Computed values

Formula, Space group, System, Method, Result
monoclinic ordered ZrS₀.₅SeTe₀.₅, Cm, "two-dimensional structure, 1L nanosheet", r2SCAN+D3(BJ), mean distance to the nearest neighbour 2.659 Å; height between the outermost atoms 3.442 Å; lattice constant a 3.816 Å; lattice constant b 6.595 Å
CaLaCo4Ge4, P4/mmm, "(101) surface, 14.8 Å film", r²SCAN, mean distance to the nearest neighbour 2.420 Å; distance between the film's outermost nuclei 14.03 Å; shortest distance between two atoms 2.167 Å
cubic NaBaHgBi, F4̄3m, "(110) surface plane, d_slab = 5.7 Å", HSE, mean distance to the nearest neighbour 3.359 Å; distance between the film's outermost nuclei 3.373 Å; shortest distance between two atoms 3.242 Å
Cd2OTe, I-42d, "(110) surface, 6.1 Å film", r²SCAN, mean distance to the nearest neighbour 2.286 Å; distance between the film's outermost nuclei 5.483 Å; shortest distance between two atoms 2.094 Å
tetragonal EuRh₂Ge₂, I4/mmm, "(100) surface plane, d_slab = 6.2 Å", GGA-PBEsol, mean distance to the nearest neighbour 2.553 Å; distance between the film's outermost nuclei 4.290 Å; shortest distance between two atoms 2.380 Å
orthorhombic V₃W₃Cr₂, Immm, "(010) surface plane, d_slab = 8.5 Å", r²SCAN, mean distance to the nearest neighbour 2.515 Å; distance between the film's outermost nuclei 6.425 Å; shortest distance between two atoms 2.437 Å
monoclinic WVS₄, Cm, "two-dimensional structure, 2 layers thick", r2SCAN+D3(BJ), mean distance to the nearest neighbour 2.359 Å; height between the outermost atoms 9.031 Å; mean spacing of the layers 6.004 Å
TaSn2, P6422, "(0001) surface, 14.8 Å film", r²SCAN, mean distance to the nearest neighbour 2.842 Å; distance between the film's outermost nuclei 12.84 Å; shortest distance between two atoms 2.742 Å